First-principles data

IrV8(1 0 0) slab in No. 139, 8.9 Å slab by HSE06 (remark: doubtful: it includes the strain energy of another functional's geometry) -> surface energy 3.18 J/m2
NiCo2W(1 0 0) slab in No. 139, 5.4 Å slab by EAM (force field) -> surface energy 2.14 J/m2